{"compound": "reaction Ir(acac)3* → Ir(CH3C(O)CC(CH3)O)(acac)2* + H* on Ir(111) precovered with 15.5 Si per nm²", "system": "1.61 nm² cell, acac: acetylacetonate", "method": "RPBE//rev-vdW-DF2", "remark": "this method puts whole depositions too far uphill; an adsorbed state may be short-lived", "reaction energy relative to isolated adsorbed species, without coadsorbate interactions [eV]": 1.28}
{"compound": "AlCl2I* → AlCl2* + I* on the Al-terminated Al3Ti(110) surface", "method": "RPBE//rev-vdW-DF2", "remark": "this method puts whole depositions too far uphill", "reaction energy relative to isolated adsorbed species, without coadsorbate interactions [eV]": -0.04}
{"compound": "SiCl2CH3* → CH3* + SiCl2* on TiSi2(021) (C49, Si-term., a < c < b)", "method": "r2SCAN+rVV10//rev-vdW-DF2", "remark": "not checked against measurements", "reaction energy relative to isolated adsorbed species, without coadsorbate interactions [eV]": -0.32}
{"compound": "reaction Mo((CH3)3CN)2(NH)* → Mo((CH3)3CN)(NH)* + (CH3)3CN* on Mo/N-terminated β-Mo2N(001)", "method": "rev-vdW-DF2", "remark": "this method puts whole depositions too far uphill; the program warned about an electronic state", "reaction energy relative to isolated adsorbed species, without coadsorbate interactions [eV]": -0.08}
{"compound": "reaction NH3* → NH2* + H* on Ru(0001) precovered with 0.6 cymene per nm²", "system": "1.59 nm² cell, cymene: p-cymene", "method": "r2SCAN+rVV10//rev-vdW-DF2", "remark": "not checked against measurements", "reaction energy relative to isolated adsorbed species, without coadsorbate interactions [eV]": -0.26}
{"compound": "surface reaction CH2NCH_ads → CH2NC_ads + H_ads on NiSi(111), Ni/Si termination", "method": "RPBE//rev-vdW-DF2", "remark": "not checked against measurements", "reaction energy relative to isolated adsorbed species, without coadsorbate interactions [eV]": 0.12}
{"compound": "BH2Br(a) → BHBr(a) + H(a) on the Mo(110) facet", "method": "RPBE//rev-vdW-DF2", "remark": "not checked against measurements", "reaction energy relative to isolated adsorbed species, without coadsorbate interactions [eV]": -0.04}
{"compound": "SiF2I* → SiF2* + I* on the Si-terminated NiSi2(111) surface", "method": "RPBE//rev-vdW-DF2", "remark": "not checked against measurements", "reaction energy relative to isolated adsorbed species, without coadsorbate interactions [eV]": 0.05}